Computed values

## tetragonal NbAl$_4$ (I4/m)
mBEEF results
volume: 15.9 Å³ per atom